DFT results

r2SCAN+U run on AgCd2Ti2F14 in No. 4 finished: energy of formation = -2.91 eV/atom